Compound & Symmetry & Case & Functional & Remark & Result \\
\hline
rutile TiO2 with 2 Y for Ti and 1 O vacancy in 8 formula units & - & lowest arrangement found, (101) film clamped to the lattice of MoO2, space group P1, the ideal rutile cell's axes & PBEsol on r2SCAN+rVV10 geometries & not checked against measurements & mean Born effective charge of Ti along a 5.01 e; mean Born effective charge of Ti along b 5.26 e; mean Born effective charge of Ti along c 5.90 e; mean Born effective charge of Y along a 3.96 e; mean Born effective charge of Y along b 4.13 e; mean Born effective charge of Y along c 4.75 e \\
amorphous form of Ga₂O₃ & - & O atom (bonded to 3 Ga; 3.54 Å from the defect) (the higher in coupling of 2 such) at interstitial H (charge +1; as a hydroxyl; nearest metals Ga at 2.4 Å, Ga at 2.5 Å, Ga at 2.8 Å, Ga at 3.3 Å and Ga at 3.3 Å) & HSE06 on r2SCAN geometries & such values missed their lab check; a learned potential made the glass; includes a lasting rearrangement of the glass & quadrupole coupling C_Q of ¹⁷O 6.04 MHz \\
tetragonal O₂Zr & - & Feᵢ center & HSE & - & distance from the Fe atom to its nearest neighbour, O (charge +6) 1.76 Å; distance from the Fe atom to its nearest neighbour, O (charge +5) 1.83 Å; distance from the Fe atom to its nearest neighbour, O (charge +3) 1.86 Å; distance from the Fe atom to its nearest neighbour, O (charge +2) 1.97 Å; distance from the Fe atom to its nearest neighbour, O (charge +1) 2.10 Å; distance from the Fe atom to its nearest neighbour, O (charge 0) 2.07 Å \\
amorphous AlN network & - & reaction Al-N + HF → Al-F + H-N of one molecule with one Al-N bond, one 2.09 Å bond, chosen for its low-lying saddle point, between the attacked Al (bonded to 4 N) and the leaving N (bonded to 4 Al, at 107°, 107° and 130° to the bond) & r2SCAN+rVV10 & this method missed its lab check on reaction energies; a learned potential made the glass; other bonds change too; the search is unsure in glasses with a metal; the molecule falls apart with no barrier & reaction energy (from the free gas and the empty glass, negative if favourable) -2.20 eV \\
one added water molecule (whole or as two hydroxyls) in amorphous In-Ga-Zn oxide (In:Ga:Zn = 2:1:3) & - & at a site beside a void where it rests at charge 0 as two hydroxyls, with O bonded to Zn at 2.16 Å, In at 2.19 Å, Zn at 2.29 Å, and O bonded to Zn at 2.02 Å, Zn at 2.16 Å, In at 2.16 Å, Fermi level at the conduction band minimum, against water vapour & HISS & a learned potential made the glass; not checked against measurements, and a related check on crystals missed; without dispersion; one site in one model & formation energy (charge 0) -1.73 eV \\
cubic Al₂Au & Fm3̄m & fluorite structure, uniaxial tension along [100], all other stress components relaxed & r²SCAN & this method missed its lab check; in r2SCAN an instability sets in before the peak & ideal tensile strength (first peak of the true stress) 21.1 GPa; ratio of the ideal strength to the Young's modulus 0.268 \\
gas-phase dissociation V(vinyl)Cl3⁺ (rearranged) → VCl3 + C2H3⁺ & - & - & ωB97M-V//ωB97X-D3(BJ) & not checked against measurements; unsure, as CCSD(T) disagrees & dissociation energy at 0 K 2.07 eV \\
bare ruthenium(0001) & - & reaction Ru(EtCp)2 → C14H17Ru* + H* (by C-H scission; Ru(EtCp)2 = bis(ethylcyclopentadienyl)ruthenium) at a full inhibitor layer of trimethoxy(propyl)silane (bound by Si(nPr)(OMe)3 → SiC6H15O3* + ½ H2; 1.9 per nm²), less one molecule per cell,, lateral cell area 1.57 nm², under 10 Pa of gas & transition-state theory on rev-vdW-DF2//r2SCAN+rVV10 & not checked against measurements; assumes that the H is carried off; with estimated vibrations & log10 of the net rate per site in s⁻¹, ignoring competing reactions (150 °C) 4.2; log10 of the net rate per site in s⁻¹, ignoring competing reactions (250 °C) 4.1; log10 of the net rate per site in s⁻¹, ignoring competing reactions (350 °C) 4.1 \\
α-cristobalite SiO₂(101) terminated by 4.9 non-geminal single silanol groups per nm² & - & reaction O-H* + Cu(dmap)2 → O-Cu(dmap)* + Hdmap (first ligand exchange; dmap = 1-dimethylamino-2-propoxo), cell cross-section 1.63 nm² parallel to the surface & RPBE//r2SCAN+rVV10 & r2SCAN+rVV10 missed its lab check on barriers & activation barrier (from the adsorbed state) 0.22 eV; transition-state energy (relative to the separated reactants) 0.03 eV; reverse barrier (from the adsorbed products) -0.02 eV; overall barrier (largest rise from any state to a later one, desorption included) 0.24 eV \\
Sb on Ga's site in free-standing monolayer GaS & - & - & r2SCAN+rVV10 + SOC & such values missed their lab check & transition level above valence band (0/-1) 2.27 eV; transition level below conduction band (0/-1) 0.53 eV; transition level relative to the vacuum level (0/-1) -4.22 eV; transition level above valence band (-1/-2) 3.13 eV; transition level below conduction band (-1/-2) -0.33 eV; transition level relative to the vacuum level (-1/-2) -3.36 eV \\
MoOF₃_ads on molybdenum (321) & - & - & RPBE//rev-vdW-DF2 & the same calculation in rev-vdW-DF2 missed its lab check & adsorption energy (negative if bound) -3.53 eV; formation energy (against Mo(s), HF(g), H2O(g) and H2(g)) -3.78 eV \\
monoclinic HfO₂ & - & Hfᵢ center, charge +3, spin 1/2, about C1 symmetry, nucleus: O with 4 Hf at 2.02 to 2.23 Å, 2.02 Å from the atom with the most spin & DD-PBE0 on HSE06 geometries & - & isotropic ¹⁷O hyperfine coupling a -1.15 MHz; axial ¹⁷O hyperfine coupling b (A∥ = a + 2b) -3.91 MHz; quadrupole coupling eQVzz/h of ¹⁷O -2.24 MHz; net spin on the atom (in its Voronoi cell) 0.030 electrons \\